DFT results

1. ZrAu3NaTe4 in P-42m, #111, biaxial ε∥ = -3.6%, (100) plane: hybrid DFT (HSE06) theoretical direct band gap 1.527 eV, directional harmonic mean hole mass ⟨1/mh*⟩⁻¹ 0.548 m_e, strain energy 16.39 meV per atom, mean in-plane stress (negative in compression) -2.429 GPa
2. CdI2-type nickel dioxide, [1-100] axis strained uniaxially by +0.8%: optB88-vdW (remark: doubtful: it relaxed to a cell whose proportions differ from the given one's by over 8%) theoretical direct band gap 1.020 eV
3. CoCrS2Br2, sheet, +1% uniaxial strain along a shortest lattice vector: DFT (LDA) maximum atom-resolved spin moment 2.631 μB
4. Mg6Pd2AlGa in Pmm2, -1% uniaxial strain along [010]: DFT (r2SCAN) atomic volume 18.9 Å^3/atom